Computed values

| Compound | Space group | System | Functional | Remark | Result |
|---|---|---|---|---|---|
| beta-Si₃N₄ | - | boron substitutional on silicon (BSi), direction-averaged, defect charge -1, carrier-phonon scattering not included | HSE06 (partly with r²SCAN force constants) + T-matrix and Boltzmann transport | the same calculation in r2SCAN missed its lab check on dopants that give free carriers; the defect's scattering is probably a little low; this method makes the pure crystal's conductivity far too high | lattice thermal conductivity at 300 K (1e17 defects/cm³) 204 W/(m K); lattice thermal conductivity at 300 K (1e18 defects/cm³) 204 W/(m K); lattice thermal conductivity at 300 K (1e19 defects/cm³) 199 W/(m K); lattice thermal conductivity at 300 K (1e20 defects/cm³) 169 W/(m K); lattice thermal conductivity at 300 K (1e21 defects/cm³) 95.2 W/(m K) |
| splitting of cyclo[CH(O)CH₂CH₂CHCHCH₂CH₂CH] into cycloocta-1,5-diene and atomic oxygen on rhodium (211) (all species adsorbed) | - | cod: 1,5-cyclooctadiene | rev-vdW-DF2 | this method missed its lab check | activation barrier from the adsorbed reactant 0.80 eV |
| single W atom adsorbed on Pt(111) | - | without surface reaction | r²SCAN+rVV10 | this method missed its lab check; the program warned about an electronic state | binding energy against the free atom (positive if bound) 6.37 eV |
| Al1 N1 | - | nitrogen antisite on the aluminum site (NAl), charge -1, spin 1/2, about Cs symmetry, nucleus: Al with 4 N at 1.86 to 1.90 Å, 5.4 Å from the atom with the most spin, mean of 2 alike | r²SCAN on HSE06 geometries | - | quadrupole coupling eQVzz/h of ²⁷Al 2.12 MHz; net spin on the atom (in its Voronoi cell) 0.001 electrons |
| amorphous InGaZnO4 (cooled at 270 K/ps) | - | O atom (bonded to 1 In, 1 Ga and 2 Zn; 3.94 Å from the defect) at interstitial H (charge -1; as a hydroxyl; nearest metals Zn at 2.6 Å, In at 2.7 Å, In at 2.7 Å, In at 2.7 Å and In at 2.9 Å) | DFT-r2SCAN | such values missed their lab check; a learned potential made the glass; it may ionize in a larger cell; metals trap two of the electrons, and in HSE06 such forms are almost never as stable as charge +1 | quadrupole coupling C_Q of ¹⁷O -2.66 MHz; field-gradient asymmetry η 0.69 |
| amorphous 1:3:2 indium-gallium-zinc oxide | - | Ga atom (with a share of the trapped electrons; neighbours O at 1.87, 1.90 and 1.91 Å; nearest metal Ga at 2.49 Å; 4.19 Å from the defect) at interstitial H (charge -1; as a hydroxyl; nearest metals Zn at 2.3 Å, Ga at 2.4 Å, Ga at 2.4 Å, In at 2.8 Å and In at 3.2 Å) | r²SCAN ΔSCF | not checked against measurements; a learned potential made the glass; metals trap two of the electrons, and in HSE06 such forms are almost never as stable as charge +1; includes a lasting rearrangement of the glass; without the cell's charged background, about 0.2 eV higher per unit of positive charge | core-level Ga 2p binding-energy shift (relative to its element's mean in the defect-free film) -0.31 eV |
| wurtzite GaN | P63mc | F on N's site, charge 0, atom: N with 4 Ga at 1.91 to 1.97 Å, 3.4 Å from the defect | DFT-r2SCAN | - | Bader charge of N (ground state) -1.60 e; change in the Bader charge of N (from the perfect crystal) 0.01 e |
| gaseous Al(CF3) | - | name: (trifluoromethyl)aluminium | B2GP-PLYP-D3(BJ)//ωB97X-D3(BJ) | not checked against measurements | vertical electron affinity 0.53 eV; adiabatic electron affinity 0.61 eV; anion vertical detachment energy 0.66 eV |
| Pca2_1 HfO₂ (001) slab in vacuum (6 cation layers) | - | P ∥ c, 2 H₂O(ads) per face and 1 H⁺ transferred (+ face → − face) per 26 Å² cell | r²SCAN+rVV10 | not checked against measurements | mean bond length of OH bound to 2 cations (at the polarization's negative face) 2.18 Å; mean Bader charge of OH bound to 2 cations (at the polarization's negative face) -0.68 e; mean bond length of H2O bound to 1 cation (at the polarization's negative face) 2.25 Å; mean Bader charge of H2O bound to 1 cation (at the polarization's negative face) -0.02 e |
| Ir(111)-supported Al3 cluster | - | lowest-lying isomer found, unreacted with the support | r²SCAN+rVV10 | this method missed its lab check | binding energy per atom against isolated adatoms (positive if bound) 0.17 eV; energy to detach one atom as an isolated adatom 0.45 eV; energy per atom relative to the bulk metal -1.19 eV; binding energy per atom against free atoms (positive if bound) 4.93 eV |
| gas-phase reaction ReBr6 → ReBr5 + Br | - | - | PBE0-D3(BJ) | spin-orbit coupling is treated only roughly | Re-Br distance to the leaving ligand in the reactant 2.433 Å; total Wiberg-Mayer bond order to the leaving ligand 0.89; relaxed force constant of the bond that breaks 159 N/m; Bader charge on the leaving ligand in the reactant -0.30 e; electronic dissociation energy to unrelaxed fragments 164 kJ/mol |
| gas-phase dissociation BCl(NEt2) → BCl + NEt2 | - | - | CCSD(T)//ωB97X-D3(BJ) | not checked against measurements | bond dissociation energy at 0 K 3.55 eV |
| monoanion [Ge(HO₂)₂(OH)₃]⁻ in water solution | - | trigonal bipyramidal, singlet, ligand bound by 2 O, protonated at O ×2; ligand, in any protonation state: peroxide | B3LYP-D4/C-PCM with no outer waters | - | O-H bond length of the most positive H 0.973 Å; zero-point energy 195.3 kJ/mol; coordination number of Ge 5 |
| H-terminated Si(100)-(2×1) (one H per dimer atom) | - | ordered monolayer of the alkene C12H7F17 (Si-H* + R-CH=CH2 → Si-CH2CH2R*, R = 1H,1H,2H,2H-perfluorodecyl), molecular coverage 2.26 nm⁻², 2 per periodic cell | rev-vdW-DF2 | - | number of gauche bonds in the tails 0 per cell; mean number of bonds to the surface 1 per molecule; mean bond length from the molecule's C to the surface's Si 1.92 Å |
| monoanion [B(OH)₄]⁻ in water solution | - | tetrahedral shape, 2S + 1 = 1 | B3LYP-D4/C-PCM with no outer waters | - | highest harmonic wavenumber 3822 cm-1 |
| amorphous SiO2 with 4.1 OH per nm² | - | reaction O-H* + HfCp(NMe2)3 → O-Hf(C5H5)(NMe2)2* + HNMe2 (HfCp(NMe2)3 = (cyclopentadienyl)tris(dimethylamido)hafnium) at a full inhibitor layer of bis(dimethylamino)dimethylsilane (bound by SiMe2(NMe2)2 + H* → SiC4H12N* + C2H7N; 2.1 per nm²), less one molecule per cell,, 1.45 nm² cell, gas at 10 Pa | transition-state theory on optB88-vdW//r²SCAN+rVV10 | not checked against measurements; one patch of a glass that a learned potential made; the reference layer relaxed to a lower form; the slab has a lower form; with estimated vibrations | log10 of the net rate per site in s⁻¹, ignoring competing reactions (150 °C) 4.1; log10 of the net rate per site in s⁻¹, ignoring competing reactions (250 °C) 4.1; log10 of the net rate per site in s⁻¹, ignoring competing reactions (350 °C) 4.0 |
| amorphous 3:1:1 indium-gallium-zinc oxide | - | O atom (bonded to 3 In; 3.70 Å from the defect) at an O vacancy (charge 0; the missing O was bonded to 3 In; nearest metals In at 1.7 Å, In at 2.0 Å, In at 2.6 Å, Zn at 3.3 Å and In at 3.6 Å) | HSE06 on r²SCAN geometries | such values missed their lab check; a learned potential made the glass | quadrupole coupling C_Q of ¹⁷O 4.88 MHz |
| La-doped wurtzite ZnO with La on 4.17% of cation sites and charge-compensating vacancies on 2.08% of cation sites | - | stress-free, Zn₄₅La₂O₄₈ SQS supercell, one configuration | DFT-PBEsol | not checked against measurements | lattice constant a 3.241 Å; lattice constant c 5.253 Å |
| gas-phase dissociative electron attachment e⁻ + BH(NMe3) → BH⁻ + NMe3 | - | - | CCSD(T)//ωB97X-D3(BJ) | not checked against measurements; a ground state's spin is unsure | thermochemical threshold energy at 0 K 0.95 eV |
| amorphous phase of Si₄O₅N₂ | - | one H2O molecule, transition state at the bottleneck of one cell, in a ring of 6 Si, 1 N and 5 O atoms, centered 1.91 Å from the nearest atom of the unperturbed glass, shortest contact H–O 1.88 Å | r²SCAN+rVV10 | a learned potential made the glass; for the intact gas, which may also react with the glass | harmonic wavenumber of the guest with the glass held still (highest mode) 3790 cm-1; harmonic wavenumber of the guest with the glass held still (2nd highest mode) 3690 cm-1; harmonic wavenumber of the guest with the glass held still (3rd highest mode) 1600 cm-1; harmonic wavenumber of the guest with the glass held still (4th highest mode) 740 cm-1; harmonic wavenumber of the guest with the glass held still (5th highest mode) 600 cm-1; harmonic wavenumber of the guest with the glass held still (6th highest mode) 380 cm-1 |
| CNH* → CN* + H* on Co/Si-terminated CoSi(100) | - | - | harmonic transition-state theory on r²SCAN+rVV10//rev-vdW-DF2 | the same calculation in rev-vdW-DF2 missed its lab check on barriers; the slab's lower magnetic state isn't used | log10 of the forward rate constant in s⁻¹ (200 °C) 0.8; log10 of the forward rate constant in s⁻¹ (300 °C) 2.7; log10 of the forward rate constant in s⁻¹ (400 °C) 4.0; log10 of the backward rate constant in s⁻¹ (300 °C, per site at unit coverages) 6.3 |
| rutile TiO2 with 7 Ge for Ti in 8 formula units | - | one quasi-random cell, stress-free, space group Immm | DFT-PBEsol | not checked against measurements | lowest zone-center optical phonon (24-atom cell, no LO-TO splitting) 93 cm-1; highest zone-center optical phonon (24-atom cell, no LO-TO splitting) 827 cm-1 |
| wet-etch step in which aqueous F⁻ breaks the Zr-O bond of the ZrO₂ cluster model Zr(OH)₂F-OZr(OH)₃ | - | +3 explicit H₂O, c(etchant) = 1 mol/L, metal first coordinates the entering group, alternative to the most favorable path found | LC-ωPBE-D3(BJ)/SMD//B3LYP-D4 | this method missed its lab check; the metal has fewer neighbors than in many solids, so may react far more easily than its film; the metal may hold too few waters; ωB97M-V's barriers on metals are below measured ones; forms with a further bridge, which can be much lower, were left out | Gibbs energy barrier at 25 °C (largest rise from the reactants or any minimum reached first) 57.5 kJ/mol |
| the aqueous cleavage of the Ga-N bond of [Ga(OH)3-NH2]⁻ (a cluster model of GaN in an alkali) by H2O2 (keeping its O-O bond) | - | 3 further explicit waters, etchant at 1 mol/L, a path on which the metal first binds the new group | LC-ωPBE-D3(BJ)/SMD//B3LYP-D4 | this method missed its lab check; the change with temperature is unreliable; the metal has fewer neighbors than in many solids, so may react far more easily than its film; the metal may hold too few waters; ωB97M-V's barriers on metals are below measured ones | log10 of the Eyring rate per bond in s⁻¹ (80 °C, 1 mol/L of etchant) 8.4 |
| homogeneous gas reaction GeCl₂ + SiH₃ → GeCl + SiH₃Cl (abstraction route) | - | - | PW6B95-D3(BJ)//ωB97X-D3(BJ) | - | reaction enthalpy at 298 K -44.7 kJ/mol |
| 3C-SiC | F-43m | nitrogen interstitial (Nᵢ), 3C polytype, charge 0, spin 1/2, about C2v symmetry, nucleus: Si with 4 C at 1.79 to 1.90 Å, 1.79 Å from the atom with the most spin, mean of 2 alike | PBEsol on HSE06 geometries | the isotropic part lacks core polarization | isotropic ²⁹Si hyperfine coupling a 27.8 MHz; axial ²⁹Si hyperfine coupling b (A∥ = a + 2b) 0.70 MHz |
| polar orthorhombic (Pca21) HfO2 with Cd on 9.38% of the cation sites and compensating vacancies on 4.69% of the O sites | - | stress-free, one quasi-random Hf29Cd3O61 cell, uniform polarization reversal through the tetragonal structure | r²SCAN+rVV10 | not checked against measurements; the tetragonal structure is distorted; the reversed state isn't stable | barrier to reach the tetragonal phase 25.9 meV per formula unit |
| a-Al₂O₃ with a surface OH coverage of 7.2 per nm² | - | inhibitor layer of methanethiol (bound by MeSH + OH* → CH3S* + H2O), supercell area of 1.11 nm² | HSE06-D3(BJ)//r²SCAN+rVV10 | r2SCAN+rVV10 missed its lab check on layers' densities and losses; one patch of a glass that a learned potential made; the slab has a lower form | reaction energy per added molecule (from 0 to 0.9 per nm²) 0.06 eV; reaction energy per added molecule (from 0.9 to 1.8 per nm²) 0.09 eV; reaction energy per added molecule (from 1.8 to 2.7 per nm²) 0.09 eV; reaction energy per added molecule (from 2.7 to 3.6 per nm²) 0.11 eV |
| the second transition state in the aqueous cleavage of the Ti-O bond of Ti(OH)3-OTi(OH)3 (a cluster model of TiO2) by HF with H3O⁺ | - | 3 further explicit waters, etchant at 1 mol/L, its parts already together, a path on which the metal first binds the new group; at this point: H transfer | ωB97M-V/SMD//B3LYP-D4 | - | Ti-O Wiberg bond order (bond to the leaving group) 0.53; intrinsic atomic orbital charge on the central Ti 1.45 e; intrinsic atomic orbital charge on the leaving O -0.78 e |
| Ru(0001), with a quarter layer of O in hcp hollows (2×2) | - | C atom (bonded to 3 H and N; one of 8 alike) of intact adsorbed Ti(NMe2)4, coverage 0.99 per nm² | r²SCAN ΔSCF on r²SCAN+rVV10 geometries | not checked against measurements | core-level C 1s binding-energy shift (relative to C bonded to 3 H and N in gaseous Ti(NMe2)4, after adding the adsorbate-free surface's work function) -0.44 eV; initial-state part of the C 1s shift (relative to C bonded to 3 H and N in gaseous Ti(NMe2)4, after adding the adsorbate-free surface's work function) 1.84 eV; final-state (screening) part of the C 1s shift (relative to C bonded to 3 H and N in gaseous Ti(NMe2)4, after adding the adsorbate-free surface's work function) -2.28 eV |
| SiO2 on the polar faces of 4H-SiC (model 4) | - | O atom (bonded to 2 Si at 1.63 to 1.64 Å with an angle of 134°; 5.4 Å into the amorphous SiO2 from the interface at the C face (000-1) of 4H-SiC) in a stack | r²SCAN ΔSCF on HSE06 geometries | atoms' shifts narrowly missed their lab check; one small model of the interface | core-level O 1s binding-energy shift (relative to the mean line inside the amorphous SiO2) 0.06 eV |
| short-circuited SrRuO₃(001)/wurtzite Al₀.₆₇Sc₀.₃₃N(0001)/SrRuO₃(001) capacitor with RuO₂-terminated electrodes | - | 8 cation planes thick, ordered alloy with zigzag chains of the rarer cation, cubic perovskite SrRuO3 strained to fit the film, single domain, at the interface that the polarization points toward | r²SCAN+rVV10 | not checked against measurements; the electrode is strained by up to 6.2%; an electrode reconstructed; an interface reacted | areal density of contacts from the film's Sc to the electrode's O 6.0 per nm²; shortest length of contacts from the film's Sc to the electrode's O 2.00 Å; mean length of contacts from the film's Sc to the electrode's O 2.03 Å; areal density of contacts from the film's Al to the electrode's Ru 10.9 per nm²; shortest length of contacts from the film's Al to the electrode's Ru 2.44 Å; mean length of contacts from the film's Al to the electrode's Ru 2.74 Å |